First-principles data

1. Au2PdCuIn2 (P-4m2): SevenNet-l3i5 (machine-learned potential) lowest optical phonon at the zone centre (negative if imaginary) 50.28 cm⁻¹
2. Ca3ZnO4 (Pm): DFT-r2SCAN lowest optical phonon at the zone centre (negative if imaginary) 65.06 cm⁻¹, mean electronic relative permittivity 3.453, long-wavelength refractive index (mean over directions) 1.858
3. trigonal TiNb4CN4 (P3m1): MACE-MPA-0 (machine-learned potential) lowest optical phonon at the zone centre (negative if imaginary) 65.43 cm⁻¹
4. trigonal TiTaS3Se (P3m1), lattice parameters set to HfTaS3Se values: r²SCAN+rVV10 lowest optical phonon at the zone centre (negative if imaginary) 24.03 cm⁻¹
5. tetragonal AlGaSe5 (I-4), under an applied pressure of 1 GPa: DFT-PBEsol lowest optical phonon at the zone centre (negative if imaginary) 85.66 cm⁻¹, mean electronic relative permittivity 11.44, long-wavelength refractive index (mean over directions) 3.382, birefringence (extraordinary less ordinary index) -0.766
6. tetragonal AgCaAsS4 (I-4): DFT-r2SCAN lowest optical phonon at the zone centre (negative if imaginary) 46.78 cm⁻¹, mean electronic relative permittivity 5.301, long-wavelength refractive index (mean over directions) 2.302, birefringence (extraordinary less ordinary index) -0.215
7. stannite-type Cu2CdSnTe4, +1.5% [100] uniaxial strain: PET-MAD-S 1.6 (machine-learned potential) lowest optical phonon at the zone centre (negative if imaginary) 44.75 cm⁻¹
8. tetragonal Sc2RuIn (P4/mmm), under an applied pressure of 1 GPa: DFT-r2SCAN lowest optical phonon at the zone centre (negative if imaginary) 110.5 cm⁻¹
9. hexagonal WMoVC3 (P-6): PET-OMat-S (machine-learned potential) lowest optical phonon at the zone centre (negative if imaginary) 206.6 cm⁻¹
10. orthorhombic MgLaNO (Pmc21): MACE-MPA-0 (machine-learned potential) lowest optical phonon at the zone centre (negative if imaginary) 73.58 cm⁻¹
11. rhombohedral La2Ru3Pt (R-3m): DFT-PBEsol lowest optical phonon at the zone centre (negative if imaginary) 82.93 cm⁻¹
12. TiWCu (P4/nmm): DFT-PBEsol lowest optical phonon at the zone centre (negative if imaginary) 110.9 cm⁻¹, resistivity from phonons at 300 K (in the basal plane) 11.05 μΩ cm, resistivity from phonons at 300 K (along c) 20.77 μΩ cm, electron-phonon coupling constant λ 0.255, electrons' mean free path at 300 K 9.845 nm
13. rhombohedral Ag2SnBr6 (R-3), under an applied pressure of 4 GPa: SevenNet-0+D3(BJ) (machine-learned potential) lowest optical phonon at the zone centre (negative if imaginary) 24.67 cm⁻¹
14. cubic MgVFe4 (F-43m), lattice parameters set to MgTiFe4 values: DFT-PBEsol (remark: doubtful) lowest optical phonon at the zone centre (negative if imaginary) 166.7 cm⁻¹
15. tetragonal BaPdGa (P4/nmm): DFT-r2SCAN lowest optical phonon at the zone centre (negative if imaginary) 14.29 cm⁻¹
16. trigonal NbTaSi2C4 (P3m1), -1.6% [11-20] uniaxial strain: DFT-r2SCAN lowest optical phonon at the zone centre (negative if imaginary) 79.70 cm⁻¹